DFT results

Task: estimate the HSE06 ΔSCF on r2SCAN+rVV10 geometries result for a surface P atom (bonded to 3 In, and to Cl of the adsorbate; 0.4 Å below the adsorbate-free surface's top heavy atom) beside reacted Cl2 (split into Cl (on In) and Cl (on P)) on bare InP(110) (coverage 0.68 per nm²) (remark: its lab check passed, but had no case like this; other products may be lower).
Answer: P 2p3/2 core ionization energy (relative to the vacuum level of the surface with no adsorbate, calibrated using one experimental peak) 134.88 eV and P 2p3/2 BE shift from the substrate signal 1.54 eV

Task: estimate the r2SCAN-D4//ωB97X-D3(BJ) result for gaseous SF6 (name: sulfur hexafluoride) (remark: this method's mean absolute error is over its lab check's limit).
Answer: adiabatic electron affinity 1.74 eV

Task: estimate the transition-state theory on HSE06-D3(BJ)//r2SCAN+rVV10 result for the reaction O-H* + MoO2Cl2 → O-MoO2Cl* + HCl at a full inhibitor layer of bis(dimethylamino)dimethylsilane (bound by SiMe2(NMe2)2 + H* → SiC4H12N* + C2H7N; 2.3 per nm²) on hydroxylated m-ZrO2(-111) with 4.5 × 10¹⁴ bridging OH/cm² (1.33 nm² cell, gas at 10 Pa) (remark: not checked against measurements; an unconfirmed saddle; other bonds change too; the reference layer relaxed to a lower form; with estimated vibrations).
Answer: log10 of the site-normalized net reaction rate in s⁻¹ at 250 °C, with competing channels neglected -14.5, log10 of the site-normalized net reaction rate in s⁻¹ at 400 °C, with competing channels neglected -11.6 and log10 of the site-normalized net reaction rate in s⁻¹ at 550 °C, with competing channels neglected -9.7

Q: What does HISS + transition-state theory with a kT/h prefactor give for regular O site near the interface between amorphous InGa3Zn2O8 and amorphous HfO2 on top of it (5.8 Å into the amorphous HfO2 from interface 1, total charge +1, reaction: O-H → H on another O, sought towards the channel's middle) (remark: one path at one site in one model; an end point may not be fully relaxed; the reactants have a lower arrangement; not checked against measurements)?
A: The log10 of the zero-point-energy-corrected forward reaction frequency in Hz (s⁻¹) at 125 °C is 10.3 and the log10 of the zero-point-energy-corrected forward reaction frequency in Hz (s⁻¹) at 400 °C is 11.6.

Task: estimate the ωB97M-V/SMD//B3LYP-D4 result for the second transition state in the aqueous cleavage of the Si-Si bond of Si(OH)3-SiH3 (a cluster model of silicon) by F⁻ (2 further explicit waters, etchant at 1 mol/L, associative path; at this point: Si-Si breaks).
Answer: Wiberg bond index (WBI) for the Si-Si bond to the departing group 0.34, charge of the central Si in Knizia's intrinsic atomic orbital scheme 1.86 e and charge of the departing Si atom in the intrinsic atomic orbital basis -0.20 e

Task: estimate the RPBE//rev-vdW-DF2 result for the dissociation of adsorbed CH3CH2OH into adsorbed CH2CH2OH and H on Ru(0001) with 1.3 preadsorbed ethylbenzene molecules per nm² (1.59 nm² cell, PhEt: ethylbenzene) (remark: not checked against measurements).
Answer: energy change of the surface reaction, each species adsorbed on its own 0.29 eV

Q: What does HSE06 on r2SCAN geometries give for a Zn atom (neighbours O at 1.87, 1.90 and 1.96 Å; nearest metal In at 2.80 Å; 2.21 Å from the defect) at an O vacancy holding one H (charge 0; as H on metal; the missing O was bonded to 2 Ga and 1 Zn; nearest metals In at 1.9 Å, Zn at 2.2 Å, Ga at 2.7 Å, In at 3.0 Å and Ga at 3.1 Å) in amorphous oxide with a metal composition of In:Ga:Zn = 1:1:2 (remark: not checked against measurements; a learned potential made the glass; it may ionize in a larger cell; the isotropic part lacks core polarization; this form is never the stable one in HSE06)?
A: The ⁶⁷Zn isotropic hyperfine parameter A_iso is 56.6 MHz, the principal value of A(⁶⁷Zn) with the smallest magnitude is 50.7 MHz, the intermediate-magnitude principal component of the zinc-67 hyperfine interaction is 52.4 MHz and the principal ⁶⁷Zn hyperfine coupling constant of largest magnitude is 66.7 MHz.

Q: What does RPBE ΔSCF on r2SCAN+rVV10 geometries give for a surface Ni atom (bonded to 6 Al and 4 Ni, and to Si of the adsorbate; 0.1 Å below the adsorbate-free surface's top heavy atom) beside reacted SiMe2Cl2 (split into C2H6ClSi (on Al and Ni) and Cl (on Al and Ni)) on pristine NiAl (110) facet (coverage 1.08 per nm²) (remark: its lab check passed, but had no case like this; other products may be lower)?
A: The nickel 2p3/2 electron binding energy below the Fermi level after calibration against a single experimental peak is 853.36 eV and the Ni 2p3/2 BE shift from the substrate signal is 0.49 eV.